Task: estimate the transition-state theory on optB88-vdW//r2SCAN+rVV10 (no better than guessing on published processes) result for the initial uptake of Mo(CO)6 after the inhibitor trimethoxy(phenyl)silane (100 Pa; a full layer wherever it stays) on clean Mo(110) vs. amorphous SiO2 with 4.1 OH/nm² (precursor partial pressure 10 Pa) (remark: r2SCAN+rVV10 missed its lab check on sticking probabilities; first steps on ideal surfaces, not a film's selectivity; one patch of a glass that a learned potential made; the slab has a lower form; this approach missed its lab check on selectivity; uptake on Mo(110) is rough).
Answer: decadic logarithm of the uptake rate ratio r(Mo(110))/r(SiO2) at 150 °C 7.1, decadic logarithm of the uptake rate ratio r(Mo(110))/r(SiO2) at 250 °C 8.3 and decadic logarithm of the uptake rate ratio r(Mo(110))/r(SiO2) at 350 °C 7.5

Task: estimate the r2SCAN+rVV10 on r2SCAN geometries result for an extra Ga atom in amorphous SiOₓ with x = 1.5 (charge +3, Fermi level at mid-gap, mean over cells' lowest sites) (remark: not checked against measurements; the glass is a bond-switching model; charge or spin leaves the guest in some cells).
Answer: solution energy relative to bulk Ga 6.77 eV and solution energy referenced to the isolated Ga atom 3.74 eV

Q: What does BEEF-vdW on rev-vdW-DF2 geometries give for an ordered monolayer of the alkyne C10H18 (R-C≡CH → RCC* + ½ H2, R = octyl) on (0001) face of bare cobalt (coverage 4.76 molecules nm⁻², 1 per surface cell) (remark: not checked against measurements; uncertain by about 0.2 μB)?
A: The adsorption-induced change in the spin magnetic moment of the ferromagnetic slab is -1.2 μB per molecule.

Task: estimate the r2SCAN+rVV10//rev-vdW-DF2 result for the N adatom on Si-precovered tetragonal MoSi2(112) (Si termination plus 16.9 Si adatoms/nm²) (cell cross-section 1.24 nm^2) (remark: the same calculation in rev-vdW-DF2 missed its lab check on clean surfaces; the surface itself rearranges; the layer rearranges into a lower form than its reference; the layer has a lower arrangement that the search missed).
Answer: E_form using NH3 gas and H2 gas as references 0.14 eV and ΔΔE_ads vs. clean surface (positive = weaker binding) 0.17 eV

Task: estimate the B3LYP-D4/C-PCM result for the fifth intermediate in the aqueous cleavage of the Si-N bond of Si(NH2)2F-NHSiH3 (a cluster model of silicon nitride) by NH2OH (by its O) (3 further explicit waters, etchant at 1 mol/L, associative path; at this point: adduct).
Answer: length of the Si–N bond to the leaving group 1.787 Å

Task: estimate the CCSD(T)//PBE0-D3(BJ) result for the gas-phase reaction Mo(NMe2)4 + SiH4 → MoH(NMe2)3 + SiH3(NMe2) (remark: not checked against measurements; a ground state's spin is unsure).
Answer: ΔrH(298 K) 50.1 kJ mol⁻¹

Q: What does ωB97M-V/SMD//B3LYP-D4 with no outer waters give for the aqueous species Al(OH)4⁻ (four-coordinate tetrahedral, total spin 0)?
A: The highest occupied orbital eigenvalue εH is -10.343 eV, the E_LUMO (possibly a diffuse state) is 0.664 eV, the continuum-model energy of solvation is -310.9 kJ mol⁻¹ and the μ (center-of-mass origin) is 5.08 D.

Q: What does a collision-limit estimate on ωB97M-V//PBE0-D3(BJ) give for the gas-phase reaction SiMe3(NiPr2) → SiMe3 + NiPr2 (remark: not checked against measurements)?
A: The log10 of an upper bound on the high-pressure rate constant in s⁻¹ at 200 °C is -23.0, the log10 of an upper bound on the high-pressure rate constant in s⁻¹ at 300 °C is -15.5 and the log10 of an upper bound on the high-pressure rate constant in s⁻¹ at 400 °C is -10.3.

Task: estimate the DD-PBE0 on r2SCAN geometries result for interstitially incorporated Y in amorphous Si4O5N2 (charge +1, Fermi level at the gap centre, ⟨lowest-energy site⟩ averaged over the simulation cells) (remark: not checked against measurements; a learned potential made the glass).
Answer: solution energy referenced to the isolated Y atom -6.16 eV

Q: What does transition-state theory on RPBE//r2SCAN+rVV10 give for the etch step (*Si)(*SiH)SiF2 + H2O(g) → (*Si)SiF2(OH) + *SiH2 (H2O breaking the Si-Si chain bond; once the site has reacted with 1 HF) on Si(110), with one H on each top Si atom (1.25 nm² cell) (remark: r2SCAN+rVV10 missed its lab check on barriers)?
A: The log10 of the gas-surface reaction rate per open site in s⁻¹ at 1 Torr and 25 °C, gas phase as the initial state is -22.6, the log10 of the gas-surface reaction rate per open site in s⁻¹ at 1 Torr and 250 °C, gas phase as the initial state is -12.1 and the log10 of the gas-surface reaction rate per open site in s⁻¹ at 1 Torr and 600 °C, gas phase as the initial state is -6.4.

Q: What does PBE0-D3(BJ)//ωB97X-D3(BJ) give for gaseous SnMe2(OH) (name: hydroxodimethyltin) (remark: not checked against measurements)?
A: The vertical ionization potential is 7.54 eV, the adiabatic IE is 6.61 eV, the EA_vert is 1.12 eV, the adiabatic electron affinity is 1.76 eV and the first VDE of the corresponding monoanion is 2.31 eV.

Q: What does DFT-r2SCAN give for an In atom (neighbours O at 2.05, 2.17, 2.19, 2.21 and 2.37 Å; H at 1.89 Å; nearest metal Ga at 3.11 Å; 1.89 Å from the defect) at an O vacancy holding two H (charge +2; as one H on metal and a hydroxyl; the missing O was bonded to 3 In and 1 Ga; nearest metals In at 2.1 Å, Ga at 2.1 Å, In at 2.4 Å, In at 2.6 Å and In at 3.3 Å) in amorphous In-Ga oxide (In:Ga = 2:1) (remark: not checked against measurements; a learned potential made the glass; without the cell's charged background, about 0.2 eV higher per unit of positive charge; with the core hole its sign may differ)?
A: The initial-state In 1s binding energy relative to the average for indium in the defect-free film is 0.25 eV and the initial-state chemical shift of the In 1s XPS binding energy from the same atom's defect-free value is 0.51 eV.

Q: What does r2SCAN+rVV10 give for the reaction Mo(CO)6 → Mo(CO)5* + CO* at a full inhibitor layer of thiophene (bound by thiophene → C4H4S*; 2.7 per nm²) on bare tungsten(110) (simulation cell cross-section 1.48 nm²) (remark: not checked against measurements; other bonds change too)?
A: The ΔE_rxn (separated reactants → adsorbed products) is -2.96 eV.

Q: What does transition-state theory on ωB97M-V//r2SCAN+rVV10 give for the reaction Mo(cht)(CO)3 → Mo(cht)(CO)2* + CO (Mo(cht)(CO)3 = tricarbonyl(cycloheptatriene)molybdenum) on amorphous Si3N4 with 4.3 NH2 and 4.3 NH per nm² (1.16 nm² cell, gas at 10 Pa) (remark: r2SCAN+rVV10 missed its lab check on sticking probabilities; its edge-sharing tetrahedra may be unusually reactive; one patch of a glass that a learned potential made; the slab has a lower form)?
A: The activation energy of the reaction from the adsorbed state, from the local Arrhenius slope at 250 °C is 1.49 eV, the base-10 logarithm of the unimolecular rate constant from the adsorbed state in s⁻¹ at 250 °C is -2.2, the decadic logarithm of the reverse reaction rate constant, k in s⁻¹, at 250 °C is 2.7 and the log10 γ (γ = reaction probability per collision) at 250 °C is -11.7.

Task: estimate the r2SCAN+rVV10 result for a gain peak (mostly the antisymmetric deformation of CH3 bonded to N; the lower in wavenumber of 2 such) in the infrared difference spectrum (after less before, reacting groups only, field normal to the surface, 20 cm-1 line width) of the step SiMe3(NMe2) → SiMe3* + NMe2* on bare AlN(10-10) (0.9 nm² cell) (remark: the product may have lower forms).
Answer: ω_harm 1428 cm^-1

Q: What does rev-vdW-DF2 give for *SiClF → *SiCl + *F on NiSi2(111) (Si-terminated) (remark: this method missed its lab check)?
A: The ETS − EIS, with the adsorbed reactant as initial state is 0.63 eV.

Q: What does rev-vdW-DF2 give for F in place of one Ti atom 0.4 Å below the Si/Ti-terminated TiSi(210) surface (axes b < c < a, F relaxes off the site) (remark: this method missed its lab check on pure metals)?
A: The E_f(F_Ti) vs. HF(g) − 0.5 H2(g) and solid Ti is 1.03 eV and the segregation energy relative to the equivalent site 5.1 Å below the surface (negative if this site is favored) is -2.83 eV.

Task: estimate the r2SCAN ΔSCF on r2SCAN+rVV10 geometries result for a surface Ru atom (bonded to H and 9 Ru, and to C of the adsorbate; level with the adsorbate-free surface's top heavy atom) beside intact adsorbed CH2 on bare Ru(0001) (coverage 0.99 per nm²).
Answer: Ru 3d5/2 XPS peak position on a Fermi-referenced binding-energy scale calibrated with one measured line 279.81 eV, binding energy offset of the ruthenium 3d5/2 photoemission peak from the substrate's own peak -0.18 eV, Ru 3d5/2 core-level shift excluding final-state screening, relative to the same line of the substrate -0.16 eV and final-state (screening) contribution to the Ru 3d5/2 binding energy shift from the substrate line -0.02 eV

Task: estimate the HSE06 ΔSCF on r2SCAN+rVV10 geometries result for a surface Hf atom (bonded to 6 O, and to N of the adsorbate; 1.1 Å below the adsorbate-free surface's top heavy atom) beside intact adsorbed SiMe3(NHSiMe3) on bare monoclinic-phase HfO2 (-111) substrate (adsorbed at an areal density of 0.76/nm²) (remark: its lab check passed, but had no case like this; at best metastable, as a reacted form is lower; less sure for a transition metal in a compound).
Answer: binding energy offset of the hafnium 4f7/2 photoemission peak from the substrate's own peak 0.19 eV

Task: estimate the transition-state theory on r2SCAN+rVV10 result for the ligand transfer F* + Al(CH3)3 → CH3* + AlF(CH3)2, which hands CH3 to a top Al atom (originally bonded to 3 O and 3 F) on fluorinated alpha-Al2O3(0001), 15.3 F/nm² (1.37 nm^2 surface supercell) (remark: this method missed its lab check on barriers; a surface atom is also pulled from its site; the products lie above the transition state).
Answer: common logarithm of the elementary-step rate constant in s⁻¹ at 150 °C, referenced to the adsorbed state -3.8, common logarithm of the elementary-step rate constant in s⁻¹ at 250 °C, referenced to the adsorbed state -0.6 and common logarithm of the elementary-step rate constant in s⁻¹ at 350 °C, referenced to the adsorbed state 1.6

Q: What does r2SCAN + T-matrix and Boltzmann transport give for a substitutional cobalt impurity at the gallium site in ZnInGaO4 (R3m) (direction-averaged, ordered cell, neutral charge state with 2 unpaired electrons, n_def = 1×10^20 cm^-3) (remark: this method missed its lab check; leaves out scattering by the defect's spin or reorientation; the real, disordered material conducts heat much less well)?
A: The lattice thermal conductivity κL at 300 K in the mass-only approximation for defect scattering is 24.7 W/mK and the κL (300 K, defect IFC perturbation only) is 24.2 W/mK.

Task: estimate the r2SCAN+rVV10 result for the reaction O-H* + Ru(EtCp)2 → O-Ru(EtCp)* + EtCpH (Ru(EtCp)2 = bis(ethylcyclopentadienyl)ruthenium) at a full inhibitor layer of hexamethyldisilazane (bound by SiMe3(NHSiMe3) + H* → SiC3H9* + SiC3H11N; 2.8 per nm²), less one molecule per cell, on amorphous SiO2 film surface with an areal OH density of 4.1/nm² (simulation cell cross-section 1.45 nm²) (remark: not checked against measurements; one patch of a glass that a learned potential made; the slab has a lower form).
Answer: ΔE‡ relative to the separated reactants 1.54 eV, activation barrier from the adsorbed state 2.28 eV, ΔE_rxn (separated reactants → adsorbed products) 0.74 eV and reaction energy including product desorption, relative to the separated reactants 2.03 eV

Task: estimate the r2SCAN+rVV10 result for one Fe atom on free-standing monolayer GaSe with one Se vacancy in the upper face (at its deepest site).
Answer: signed height from the midplane of the layer, positive above 0.19 Å, Bader charge of Fe 0.00 e, m_Hirshfeld(Fe) 1.96 μB, net spin moment 2 μB and shortest iron–gallium distance 2.32 Å

Q: What does DFT-r2SCAN give for Si on C's site next to a vacancy of C in 4H-SiC (P63mc) (4H polytype, charge 0, C1 symmetry, atom: the defect's Si, with 4 Si as neighbours)?
A: The single-atom spring constant k_max along the stiffest direction with all other atoms clamped is 26.9 eV/Å², the middle eigenvalue of the on-site force-constant matrix with all other atoms held fixed is 25.9 eV/Å² and the self-force constant along the softest principal axis with the rest of the lattice frozen is 20.7 eV/Å².

Q: What does DLPNO-CCSD(T)/CBS//B3LYP-D4 plus ωB97M-V/SMD solvation give for water-induced Si–Si bond scission in the SiH2F-SiH3 cluster model of silicon in aqueous solution (pure water, 3 explicit water molecules added, via the associative pathway) (remark: this method missed its lab check; the change with temperature is unreliable; the vibrations don't confirm a saddle)?
A: The log10 k (Eyring, per bond, k in s⁻¹, 80 °C, pure water) is -4.2 and the log10 k (Eyring, per bond, k in s⁻¹, 160 °C, pure water) is -2.5.

Task: estimate the DFT-HSE06 result for a nitrogen antisite on the oxygen site in Si2N2O (Cmc21) (charge +1, spin 1, about Cs symmetry, nucleus: O with 2 Si at 1.62 to 1.63 Å, 5.18 Å from the atom with the most spin, mean of 2 alike) (remark: HSE06, which gave the structure, may spread the hole too far).
Answer: ¹⁷O A-tensor eigenvalue of smallest magnitude -1.10 MHz, intermediate-magnitude principal value of the ¹⁷O hyperfine tensor -1.17 MHz, ¹⁷O HFC principal value Aii (greatest in magnitude) -2.20 MHz and core-polarization contribution to the ¹⁷O isotropic hyperfine coupling constant 0.23 MHz

Q: What does r2SCAN+rVV10 give for monoclinic (P21/c) ZrO2 (clamped to the polar phase's (001) plane at -1% biaxial strain, in its own lowest orientation) (remark: not checked against measurements)?
A: The min(apc, bpc, cpc) is 5.010 Å, the middle pseudocubic lattice parameter is 5.218 Å and the longest pseudocubic lattice parameter is 5.313 Å.

Task: estimate the scalar-relativistic PBE0 result for an isolated pair of neutral Pd and In atoms (lowest electronic state found, relative to the separate atoms) (remark: not checked against measurements).
Answer: E_int at R = 1.4 Å 44.22 eV, E_int at R = 1.5 Å 27.54 eV, E_int at R = 1.6 Å 16.68 eV, E_int at R = 1.8 Å 5.046 eV, E_int at R = 2 Å 0.254 eV and E_int at R = 2.2 Å -1.561 eV

Task: estimate the r2SCAN+rVV10 result for a 2-atom Ag cluster on bare wurtzite ZnO(10-10) (lowest form found, unreacted with the surface) (remark: this method missed its lab check).
Answer: cluster binding energy per atom vs. separated adatoms on the surface (positive = bound) 0.77 eV, energy required to detach a single atom from the cluster onto the bare surface as an isolated adatom 1.54 eV, E_form per atom (vs. bulk metal) 1.04 eV and Eb = (E_slab + n E_atom − E_cluster/slab)/n 2.13 eV

Q: What does LAK on r2SCAN geometries give for an O atom (bonded to 2 In and 1 Ga; 3.41 Å from the defect) at an O vacancy (charge +2; the missing O was bonded to 2 In, 1 Ga and 1 Zn; nearest metals In at 2.1 Å, Zn at 2.4 Å, Ga at 2.4 Å, In at 2.7 Å and In at 3.5 Å) in amorphous indium gallium zinc oxide with an atomic ratio of In:Ga:Zn = 2:1:1 (remark: such values missed their lab check; a learned potential made the glass; the structure isn't a minimum in HSE06)?
A: The ¹⁷O NMR quadrupolar coupling parameter C_Q is 4.78 MHz.

Task: estimate the scalar-relativistic r2SCAN result for a neutral Mg atom interacting with a neutral Lu atom in vacuum (lowest electronic state found, unrestricted calculation).
Answer: N↑ − N↓ at 1.2 Å separation 3, N↑ − N↓ at 1.3 Å separation 3, N↑ − N↓ at 1.4 Å separation 3, N↑ − N↓ at 1.5 Å separation 3, N↑ − N↓ at 1.6 Å separation 3 and N↑ − N↓ at 1.8 Å separation 3

Q: What does ωB97M(2)//PBE0-D3(BJ) give for the gas-phase reaction Hf(OH)2 → Hf(OH) + OH (remark: not checked against measurements; spin-orbit coupling is treated only roughly)?
A: The bond-breaking enthalpy at 298 K is 563.2 kJ mol⁻¹.